Simulation summary

crystal; symmetry; theory; remark; result
hexagonal Sm3CuSiS7; P63; r2SCAN shifted to the HSE06 gap; 4f levels left out; "threshold energy for direct absorption of 1 per micrometer 3.01 eV; calculated E_onset − Eg 0.44 eV; threshold energy for direct absorption of 10 per micrometer 3.60 eV; direct optical absorption coefficient α at λ = 589 nm 0.00 per μm; ideal solar conversion efficiency of a 0.5 micron thick PV cell without phonon-assisted absorption 4.2 %"
cubic Ni3PtN; Pm-3m; r²SCAN; -; "imaginary dielectric function ε2 (interband only) at 3 eV 12; imaginary dielectric function ε2 (interband only) at 5 eV 9.6"
orthorhombic BaGa2Sb2; Pnma; r2SCAN+rVV10; -; "conduction-band density-of-states effective mass 0.71 m0; effective density of states for electrons at T = 300 K 1.5e+19 cm⁻³; energy separation to the next conduction band 0.00 eV; hole effective mass 0.45 m0; hole density-of-states effective mass 1.5 m0; NV (300 K) 4.4e+19 cm⁻³"
hexagonal Ce3Co11B4; P6/mmm; r²SCAN; -; "2p orbital population per B atom (occupied states) 2.6; mean energy of the filled boron 2p states measured from the Fermi level -4.06 eV"
Sc2FeCo3; R-3m; r²SCAN; -; "net magnetization 0.70 T; spin polarization of the density of states at the Fermi level -51 %"
tetragonal V3CoNi2; P4/mmm; r²SCAN; -; "small-sphere absorption in water over the 400–700 nm range 10 μm²/μm³; small-sphere absorption in water over the 700–1350 nm range 3.8 μm²/μm³"
AgPdAs2O7; C2; r²SCAN; -; enthalpy of formation -0.91 eV/atom
tetragonal La2Pt4P3; I-4m2; r²SCAN; -; "unscreened free-carrier plasma energy ħω_p 2.81 eV; smallest eigenvalue of the unscreened plasma frequency tensor 1.62 eV; energy of the lowest plasmon mode 14.21 eV; total solar absorptance of an opaque surface 53 %; visible light transmission (VLT) through a 10 nm film 32 %; hyperbolic bandwidth 0.04 eV"